First-principles data

crystal & space group & functional & energy relative to the R3c structure [meV/atom] \\
\hline
lithium tantalate (LiTaO$_3$) & Cmcm & MACE-MPA-0 (machine-learned potential) & 169.6 \\